DFT results

(21-34) twin boundary in hcp Os | DFT (r2SCAN) (remark: not checked against measurements) | work of separation to the crystal's plain, relaxed faces 5.66 J/m² | work of cleaving the perfect crystal on the boundary's planes 8.23 J/m²
two-Si-backed N dangling-bond trap near the Si4O5N2-on-Si(001) interface, 4.5 Å into the amorphous Si4O5N2 from interface 2 | HISS (remark: one site in one model; shallow levels aren't counted) | stable charge across the gap of Si -1 e
zinc-blende GaP in F-43m, No. 216, missing Ga atom, charge -1, spin 1, about C3v symmetry | r2SCAN on HSE06 geometries (remark: such values missed their lab check; not corrected for spin contamination) | zero-field splitting D (spin-spin part only) 783 MHz | size of the zero-field splitting E (spin-spin part only) 0.00 MHz
Mo (110), bare, reaction Ru(tmm)(CO)3 → Ru(tmm)(CO)2* + CO* (Ru(tmm)(CO)3 = tricarbonyl(trimethylenemethane)ruthenium) at a full inhibitor layer of (dimethylamino)trimethylsilane (bound by SiMe3(NMe2) → SiC5H14N* + ½ H2; 2.0 per nm²), less one molecule per cell,, 1.54 nm² cell | r2SCAN+rVV10 (remark: not checked against measurements) | reaction energy (from the separated reactants to the adsorbed products) -5.09 eV
amorphous In-Ga oxide (In:Ga = 2:1), O atom (neighbours Ga at 1.86 Å (which has 4 O), Ga at 1.88 Å (4 O), In at 2.08 Å (5 O); 1.87 Å from the defect) at an O vacancy (charge +2; the missing O was bonded to 3 In and 1 Ga; nearest metals Ga at 2.1 Å, In at 2.4 Å, In at 2.6 Å, Ga at 3.2 Å and In at 3.3 Å) | r2SCAN ΔSCF (remark: not checked against measurements; a learned potential made the glass; without the cell's charged background, about 0.2 eV higher per unit of positive charge) | core-level O 1s binding-energy shift (relative to its element's mean in the defect-free film) 0.90 eV
reaction Al(N(CH3)2)(EtCp)* → Al(EtCp)* + N(CH3)2* on Al-terminated RuAl(100) | harmonic transition-state theory on optB88-vdW//rev-vdW-DF2 (remark: the same calculation in rev-vdW-DF2 missed its lab check on barriers) | log10 of the forward rate constant in s⁻¹ (200 °C) 3.6 | log10 of the forward rate constant in s⁻¹ (300 °C) 5.4 | log10 of the forward rate constant in s⁻¹ (400 °C) 6.7 | log10 of the backward rate constant in s⁻¹ (300 °C, per site at unit coverages) 13.1
excess Be atom in non-crystalline SiO2, Fermi level at mid-gap | PBEsol on r2SCAN geometries (remark: not checked against measurements; a learned potential made the glass; no lower charge was tried) | most stable charge state 0.00 e
parallel bilayer of PtS2 on H-MoTe2 with its upper layer shifted 7/12 of the cell's long diagonal from AbA AbC stacking, sites lettered from the bottom, anions in capitals, strained to a common lattice, AbA BcA is at 1/3 | r2SCAN+rVV10 (remark: not checked against measurements) | energy relative to AbA BcA stacking 25.85 meV per unit cell | interlayer spacing between the facing atomic planes 3.332 Å | electrostatic potential step (vacuum above minus below) -214.7 mV
divacancy formed by removing two neighbouring S atoms from the same plane of a free-standing 2H-WS2 monolayer | rev-vdW-DF2 | most stable charge with Fermi level in mid gap 0.00 e
non-crystalline Al2O3 with 7.2 surface OH groups per square nanometer, reaction MoCl5 → MoCl4* + Cl* at a full inhibitor layer of (dimethylamino)dimethyl(octyl)silane (bound by SiMe2(nOct)(NMe2) + H* → SiC10H23* + C2H7N; 2.7 per nm²), less one molecule per cell,, 1.11 nm² cell | HSE06-D3(BJ)//r2SCAN+rVV10 (remark: not checked against measurements; energies may be too low, as the slab itself rearranged; in the adsorbed product the ligand only bridges to the surface; one patch of a glass that a learned potential made; the slab has a lower form) | reaction energy (from the separated reactants to the adsorbed products) -1.21 eV
diamond (C), substitutional O dopant, neutral, 2 unpaired electrons, 1e20 defects/cm³, 300 K, relaxation-time approximation | r2SCAN + T-matrix and Boltzmann transport (remark: this method missed its lab check; leaves out scattering by the defect's spin or reorientation) | phonon frequency (below which 50% of the heat is carried) 6.2 THz | phonon mean free path (below which 50% of the heat is carried) 1300 nm
gaseous HI, name: hydrogen iodide | B2GP-PLYP-D3(BJ)//ωB97X-D3(BJ) | vertical ionization energy 10.20 eV